Computed values

* Ni3Fe, (111) film, about 10 Å thick, with Co for the outermost Ni: LDA (VWN) net magnetization 1.49 Bohr magnetons per atom
* MgLaTl (P-62m): DFT (PBEsol) density of states N(E) averaged over approximately E_F ± 0.4 eV 0.460 states/eV per atom
* Ga5AlP6 (P3m1): DFT (PBE) unit-cell edge length a 3.893 Å, length of lattice vector c 19.07 Å
* Ba4TiSn3O12 (Im-3m): DFT (PBE) electron effective mass 0.30 m₀